[DFT (PBEsol)] Au2In3P2Sb3 (space group C2/m, #12): average DOS within approximately ±0.2 eV of the Fermi level = 0.432 states/eV per atom
[r²SCAN+rVV10] Nb (space group Im-3m), -0.8% biaxial strain in the (110) plane: average DOS within approximately ±0.2 eV of the Fermi level = 1.459 states/eV per atom, average electron speed at the Fermi level = 5.824 10⁵ m/s, E(ε) − E(0) = 1.369 meV per atom, direction-averaged in-plane stress σ_ip (positive for tension) = -1.383 GPa
[LDA (VWN)] P3Rh4Sr (space group P4/mmm, #123): average DOS within approximately ±0.2 eV of the Fermi level = 0.353 states/eV per atom
[rMS-RPBEl] InPd2Sr (space group Pmma, #51), ε_biax = +1% in the (001) plane: average DOS within approximately ±0.2 eV of the Fermi level = 0.406 states/eV per atom
[r²SCAN+SOC] Hf2NiSbTi4 (space group Pm, #6), ε_biax = +1.6% in the (100) plane: average DOS within approximately ±0.2 eV of the Fermi level = 0.956 states/eV per atom
[vdW-DF2] Al3Cu3Ru (space group R3m, #160): average DOS within approximately ±0.2 eV of the Fermi level = 0.577 states/eV per atom
[r2SCAN meta-GGA] TlTe (space group I4/mcm), on the lattice of TlSe: average DOS within approximately ±0.2 eV of the Fermi level = 0.126 states/eV per atom
[SCAN] NbRuSi (space group P-62m): average DOS within approximately ±0.2 eV of the Fermi level = 0.692 states/eV per atom